Simulation summary

vdW-DF2 gives CHF3 adsorbed on Mo(110), with half a layer of O in threefold hollows (2×1) (coverage 0.89 per nm², intact) (remark: not checked against measurements) an energy of adsorption, negative when adsorption is favorable of -0.29 eV.
rev-vdW-DF2 predicts that NH3 adsorbed on ethylbenzene-precovered Ru(0001) (1.3 PhEt/nm²) (1.59 nm² cell, PhEt: ethylbenzene) (remark: this method missed its lab check on clean surfaces) has an Ead (negative = bound) of -0.99 eV.
RPA+rSE@PBEsol//r2SCAN+rVV10 predicts that CF2-adsorbed hydroxylated m-ZrO2 (-111) surface, 4.5 bridging OH groups/nm² (molecularly adsorbed at 0.75 per nm²) (remark: not checked against measurements; at best metastable, as a reacted form is lower in r2SCAN+rVV10) has an energy of adsorption, negative when adsorption is favorable of -1.37 eV.
HSE06-D3//r2SCAN+rVV10 predicts that Cl2 on β-Si3N4(0001) with 6.0 F and 6.0 NH per nm² (molecularly adsorbed at 0.67 per nm²) (remark: not checked against measurements) has an energy of adsorption, negative when adsorption is favorable of -0.34 eV.
RPBE//rev-vdW-DF2 gives atomic Cl adsorbed on Al-terminated θ-CuAl2(001) precovered with 8.2 Cl per nm² (cell cross-section 1.46 nm^2) (remark: the same calculation in rev-vdW-DF2 missed its lab check on clean surfaces; the surface itself rearranges) an Ead (negative = bound) of -2.55 eV and a ΔE_ads relative to the clean surface (positive = weaker adsorption) of 1.03 eV.
r2SCAN+rVV10 predicts that SiH2Cl2 adsorbed on bare NiSi(010), in the setting Pnma, whose b is the shortest axis (coverage 0.89 per nm², intact) (remark: not checked against measurements; the thin slab distorts; the surface is metastable, as it has a lower form; at best metastable, as a reacted form is lower in r2SCAN+rVV10) has an energy of adsorption, negative when adsorption is favorable of -1.61 eV.
ωB97M-V//r2SCAN+rVV10 predicts that SiH2Cl2 on the fluorinated β-Ga2O3(010) surface carrying 2.9 terminal and 8.7 bridging F atoms per nm² (molecularly adsorbed at 0.73 per nm²) (remark: not checked against measurements; the surface is metastable, as it has a lower form; at best metastable, as a reacted form is lower in r2SCAN+rVV10) has an energy of adsorption, negative when adsorption is favorable of -0.84 eV.
vdW-DF2 predicts that GaEt3 adsorbed on bare cubic TaN(100), distorted (molecularly adsorbed at 0.65 per nm²) (remark: the same calculation in r2SCAN+rVV10 missed its lab check; the thin slab distorts; the surface is metastable, as it has a lower form) has an energy of adsorption, negative when adsorption is favorable of -1.03 eV.
RPBE//rev-vdW-DF2 gives HCl on the Si-terminated (111) surface of C54-phase TiSi2 (remark: the same calculation in rev-vdW-DF2 missed its lab check) an Ead (negative = bound) of 0.03 eV.
r2SCAN+rVV10 gives ZrCl4 adsorbed on amorphous SiO2 with 2.1 OSiMe3 and 2.1 OH per nm² (coverage 0.69 per nm², intact) (remark: not checked against measurements; distant slab atoms move, so it may depend on the cell's size; one small patch, and a learned potential made the glass; the surface is metastable, as it has a lower form) an energy of adsorption, negative when adsorption is favorable of -1.40 eV.
rev-vdW-DF2 gives Al(N(CH3)2)2Cl* on IrAl(110) with mixed Al/Ir termination (remark: this method missed its lab check) an Ead (negative = bound) of -2.98 eV and an E_form (ref. Al(s), CH4(g), NH3(g), HCl(g), H2(g)) of -0.80 eV.
optB88-vdW//rev-vdW-DF2 predicts that cyclo[CH2CH2CH2CH2CH2]* on Co(0001) (remark: the same calculation in rev-vdW-DF2 missed its lab check) has an Ead (negative = bound) of -0.60 eV and a formation energy referenced to gas-phase CH4 and H2 of 2.87 eV.
rev-vdW-DF2 gives Hacac adsorbed on Al-terminated RuAl(100) (Hacac: acetylacetone (enol)) (remark: this method missed its lab check; some starts fell apart, so it may be short-lived) an Ead (negative = bound) of -2.61 eV and a formation energy relative to CH4(g), H2O(g) and H2(g) of 2.68 eV.
rev-vdW-DF2//r2SCAN+rVV10 predicts that AlCl3 adsorbed on H-terminated Si(100)-(2×1) with one H per dimer atom (molecularly adsorbed at 0.85 per nm²) (remark: not checked against measurements; counts from the monomer, though the vapour can be largely dimers) has an energy of adsorption, negative when adsorption is favorable of -0.69 eV.
vdW-DF2 predicts that H2Se adsorbed on bare Cu(111) (coverage 1.14 per nm², intact) (remark: the same calculation in r2SCAN+rVV10 missed its lab check) has an energy of adsorption, negative when adsorption is favorable of -0.30 eV.
ωB97M-V//r2SCAN+rVV10 predicts that Si(OEt)4 adsorbed on bare α-Al2O3(0001) (molecularly adsorbed at 0.73 per nm²) (remark: not checked against measurements) has an energy of adsorption, negative when adsorption is favorable of -2.58 eV.
RPBE gives methanol vapor adsorbed on unpassivated Ir(111) (molecularly adsorbed at 0.98 per nm²) (remark: the same calculation in r2SCAN+rVV10 missed its lab check) an energy of adsorption, negative when adsorption is favorable of -0.09 eV.
ωB97M-V//r2SCAN+rVV10 gives HBr/hexagonal La2O3(0001) (clean) (molecularly adsorbed at 0.83 per nm²) (remark: not checked against measurements; at best metastable, as a reacted form is lower in r2SCAN+rVV10) an energy of adsorption, negative when adsorption is favorable of -0.30 eV.
optB88-vdW//rev-vdW-DF2 gives Al(N(CH3)2)Cl2 fragment on the aluminum-terminated Al3Ta(110) surface (remark: the same calculation in rev-vdW-DF2 missed its lab check) an Ead (negative = bound) of -2.74 eV and an E_form (ref. Al(s), CH4(g), NH3(g), HCl(g), H2(g)) of -3.58 eV.
r2SCAN+rVV10//rev-vdW-DF2 predicts that N2H4 adsorbed on the Rh(111) surface precovered with 4.0 × 10^14 NH/cm² (cell cross-section 1.01 nm^2) (remark: the same calculation in rev-vdW-DF2 missed its lab check on clean surfaces; the slab's lower magnetic state isn't used) has an Ead (negative = bound) of -1.40 eV and a ΔE_ads relative to the clean surface (positive = weaker adsorption) of 0.36 eV.
vdW-DF2 predicts that O(ads) on bare ZrN(100), atomic adsorption (0.73/nm² coverage) (remark: the same calculation in r2SCAN+rVV10 missed its lab check; a bond of the surface opens) has an energy of adsorption, negative when adsorption is favorable of -6.74 eV and an adsorption energy referenced to half a gas-phase O2 molecule of -4.04 eV.
RPA+rSE@PBEsol//r2SCAN+rVV10 predicts that NH3 adsorbed on the clean In0.5Ga0.5As(110) surface (molecularly adsorbed at 0.69 per nm²) (remark: this method missed its lab check; the alloy is an ordered stand-in) has an energy of adsorption, negative when adsorption is favorable of -1.22 eV.
RPBE//rev-vdW-DF2 predicts that TiI3 adspecies on the Al termination of Al3Ti(110) (remark: the same calculation in rev-vdW-DF2 missed its lab check) has an Ead (negative = bound) of -1.77 eV and a formation energy with Ti(s), HI(g) and H2(g) as reference states of -4.37 eV.
HSE06-D3//r2SCAN+rVV10 gives GaMe3 adsorbed on hydroxylated monoclinic HfO2(-111), with 2.3 terminal OH, 2.3 bridging OH and 2.3 H2O per nm² (molecularly adsorbed at 0.76 per nm²) (remark: not checked against measurements; a bond of the surface opens) an energy of adsorption, negative when adsorption is favorable of -1.11 eV.
HSE06-D3//r2SCAN+rVV10 gives Ti(OMe)4 adsorbed on Si0.5Ge0.5(100)-(2×1), with one H on each dimer atom (molecularly adsorbed at 0.82 per nm²) (remark: not checked against measurements; one random arrangement of the alloy; counts from the monomer, though the vapour can be largely dimers) an energy of adsorption, negative when adsorption is favorable of -0.68 eV.
RPA@PBEsol//r2SCAN+rVV10 gives H2O on substrate-free monolayer h-BN (molecularly adsorbed at 0.74 per nm²) (remark: not checked against measurements) an energy of adsorption, negative when adsorption is favorable of -0.09 eV.
optB88-vdW//rev-vdW-DF2 predicts that SiH3CH3 adsorption on Ru/Si-terminated CsCl-type RuSi(110) (remark: the same calculation in rev-vdW-DF2 missed its lab check) has an Ead (negative = bound) of -1.47 eV and a formation energy relative to CH4(g), SiH4(g) and H2(g) of -1.22 eV.
vdW-DF2 gives EtOH adsorbed on bare β-Mo2N(001) (coverage 0.69 per nm², intact) (remark: the same calculation in r2SCAN+rVV10 missed its lab check; the surface is metastable, as it has a lower form) an energy of adsorption, negative when adsorption is favorable of -0.89 eV.
r2SCAN+rVV10 predicts that benzotriazole adsorbed on W(110), with half a layer of O in threefold hollows (2×1) (molecularly adsorbed at 0.88 per nm²) (remark: not checked against measurements) has an energy of adsorption, negative when adsorption is favorable of -2.30 eV.
rev-vdW-DF2 predicts that SiCl2I2 adsorbed on Ni-terminated δ-Ni2Si(100) (axes b < a < c) (remark: this method missed its lab check; some starts fell apart, so it may be short-lived) has an Ead (negative = bound) of -1.69 eV and a reaction energy of formation from gaseous HCl, SiH4, HI and H2 of -4.55 eV.
rev-vdW-DF2//r2SCAN+rVV10 predicts that EtOH adsorbed on bare GaN(10-10) (molecularly adsorbed at 1.01 per nm²) (remark: not checked against measurements; at best metastable, as a reacted form is lower in r2SCAN+rVV10) has an energy of adsorption, negative when adsorption is favorable of -1.58 eV.
optB88-vdW//rev-vdW-DF2 gives the CH2CCH2 adsorbate on a Mo/Si-terminated (110) slab of tetragonal MoSi2 (remark: the same calculation in rev-vdW-DF2 missed its lab check) an Ead (negative = bound) of -2.32 eV and a formation energy referenced to gas-phase CH4 and H2 of 2.32 eV.